formula; symmetry; system; theory; remark; result
AlN; -; C in an interstitial position, net magnetization 1 μB (q = -1), 0 μB (q = -2), metastable geometry for q = -1; DD-r²SCAN; such values missed their lab check; PL FWHM (0 K, hole capture, initial charge -2) 0.62 eV
monoclinic ZrO2; #14; Li atom occupying a Zr lattice site, total magnetization (μB): 1 for q = -2, 0 for q = -3; HISS; "one charge is never the lowest (negative U); such values missed their lab check"; luminescence band width at 0 K for capture of an electron by the defect with charge -2 0.66 eV
beta-Si3N4; #176; Ag atom occupying a Si lattice site, total magnetization (μB): 1 for q = -2, 0 for q = -3; DD-r²SCAN; such values missed their lab check; "luminescence band width at 0 K for capture of an electron by the defect with charge -2 0.50 eV; PL FWHM (0 K, hole capture, initial charge -3) 0.50 eV"
low quartz (SiO2); -; Ga atom occupying a Si lattice site, net magnetization 2 μB (q = +1), 1 μB (q = 0), metastable geometry for q = 0; DFT-r2SCAN; "one charge would lose its carrier to a band; such values missed their lab check"; luminescence band width at 0 K for capture of an electron by the defect with charge +1 0.49 eV
4H-SiC; -; Rh in an interstitial position, total magnetization (μB): 1 for q = 0, 0 for q = -1; DFT-r2SCAN; such values missed their lab check; luminescence band width at 0 K for capture of an electron by the defect with charge 0 0.27 eV
monoclinic HfO2; P21/c; interstitial N, net spin 0 μB at charge +1 and 1 μB at charge 0, in a metastable form at charge 0; HISS; "depends on the cell's size; the host also self-traps holes; such values missed their lab check"; PL FWHM (0 K, hole capture, initial charge 0) 0.56 eV
C; Fd-3m; Be on C's site, net spin 2 μB at charge 0 and 1 μB at charge -1; DFT-r2SCAN; "the spin is unsure; such values missed their lab check"; PL FWHM (0 K, hole capture, initial charge -1) 0.14 eV
Si; -; substitutional vanadium atom, total magnetization (μB): 1 for q = 0, 2 for q = -1; DFT-r2SCAN; "the spin is unsure; such values missed their lab check"; luminescence band width at 0 K for capture of an electron by the defect with charge 0 0.07 eV
InGaZnO4; P2/m; N on O's site next to a vacancy of O, with its cations ordered, on the O site with 2 Ga + 2 Zn neighbours at a mean 1.99 Å and the O site with 2 Ga + 2 Zn neighbours at a mean 2.03 Å, net spin 1 μB at charge 0 and 0 μB at charge -1; HISS; "one charge is never the lowest (negative U); such values missed their lab check"; PL FWHM (0 K, hole capture, initial charge -1) 0.46 eV
zinc-blende SiGe; -; Hg atom occupying a Si lattice site, ordered alloy, total magnetic moment 3 μB for q = +1 and 2 μB for q = 0; HISS; "the spin is unsure; such values missed their lab check"; luminescence band width at 0 K for capture of an electron by the defect with charge +1 0.11 eV
wurtzite GaN; P63mc; Hg on Ga's site, net spin 1 μB at charge 0 and 0 μB at charge -1; DD-r²SCAN; such values missed their lab check; "luminescence band width at 0 K for capture of an electron by the defect with charge 0 0.36 eV; PL FWHM (0 K, hole capture, initial charge -1) 0.31 eV"
GaAs; -; Hf atom occupying a Ga lattice site, total magnetization (μB): 0 for q = +1, 1 for q = 0; DD-r²SCAN; such values missed their lab check; PL FWHM (0 K, hole capture, initial charge 0) 0.10 eV